At the DFT-PBEsol level, a sheet of AgSbBr4 shows an ionization potential of 5.88 eV.